Calculated properties

Crystal & Symmetry & Method & Result \\
\hline
Cu2ZrCl6 & C2/m & DFT (r2SCAN) & heat of formation -1.4 eV atom⁻¹ \\
CsRbCr$_{2}$F$_{6}$ & #83 & DFT (r2SCAN) & heat of formation -2.9 eV atom⁻¹ \\
CsIr$_{2}$GeSi & #107 & DFT (r2SCAN) & mean atomic volume 25 Å³/atom \\
Li$_{3}$TaS$_{4}$ & #121 & r2SCANh & magnetic moment per atom 0.0 Bohr magnetons per atom \\